DFT results

Cu2AlGaO4 in P-3m1, no. 164
functional: rSCAN
remark: doubtful
harmonic average of the effective mass of holes over crystal directions: 4.138 mₑ